{"formula": "WTiO₄", "sg": "I4₁md", "case": "+2.4% (001) biaxial strain, out-of-plane dimension fixed", "xc": "DFT-PBEsol", "remark": "doubtful: the average over energy may be far from the value at the Fermi level itself, and can even change the other way", "electronic density of states near the Fermi level (within about 0.4 eV) [states/eV per atom]": 0.522}
{"formula": "In₄PSb₃", "sg": "R3m", "case": "-1.5% uniaxial strain parallel to [0001]", "xc": "DFT-r2SCAN", "cell volume per atom [Å³/atom]": 33}
{"formula": "Cu₆SnO₈", "sg": "Fm3̄m", "xc": "r2SCAN+D3(BJ)", "cell volume per atom [Å³/atom]": 13}
{"formula": "Zn₃InAlSe₆", "sg": "R3", "xc": "DFT-HSE06", "theoretical Eg (direct) [eV]": 2.338, "median of the energy distribution of optical transitions [eV]": 6.487}
{"formula": "Mg₄HgO₅", "sg": "C2/m", "xc": "DFT-r2SCAN", "formation energy from the elements [eV per atom]": -2.4}
{"formula": "La₄NiO₈", "sg": "Cmmm", "case": "+1% [001] uniaxial strain, lateral dimensions fixed", "xc": "DFT-PBEsol", "theoretical band gap [eV]": 0.7}
{"formula": "Ti₃Ru₂Al", "sg": "P4/mmm", "case": "cell parameters taken from Ti₃Cu₂Al", "xc": "PET-OMat-S (machine-learned potential)", "bulk modulus K [GPa]": 150}
{"formula": "YAg₂Ga₂", "sg": "I4/mmm", "case": "cell parameters taken from YAg₂Si₂", "xc": "DFT-r2SCAN", "average nearest-neighbor distance ⟨dNN⟩ [angstrom]": 2.593, "mean distance d_avg of the 5 nearest atoms from the Ga site [angstrom]": 2.519}
{"formula": "Al₃GaO₄", "sg": "C2", "case": "+2% biaxial strain parallel to (001)", "xc": "PET-OMat-S (machine-learned potential)", "strain energy [meV/atom]": 9.271, "average in-plane normal stress (+ tensile, − compressive) [GPa]": 5.344}
{"formula": "ZrCu₂Sn", "sg": "P6₃/mmc", "case": "-1.2% biaxial strain parallel to (0001)", "xc": "DFT-HSE06", "electronic density of states near the Fermi level (within about 0.2 eV) [states/eV per atom]": 0.114}
{"formula": "Ti₂WFe₃", "sg": "P4/mmm", "xc": "PBEsol+DMFT", "largest lasting magnetic moment of any d shell in the paramagnetic regime [μ_B]": 0.838, "max. instantaneous d moment [μ_B]": 1.876, "quasiparticle mass enhancement": 2.020}
{"formula": "LaZrAgN", "sg": "Cmcm", "case": "+1% biaxial strain in the (100) plane", "xc": "DFT-r2SCAN", "cell volume per atom [Å³/atom]": 20}